Calculated properties

PET-OMATPES (a learned potential that was trained on r2SCAN), at its own relaxed structure and not DFT's run on tetragonal Heusler Rh2FeSn finished: volume = 15.0 Å³ per atom